Task: estimate the HSE06 result for AuBiTe [C2/c].
Answer: avg. NN distance at the Bi site (4 neighbors) 2.962 Å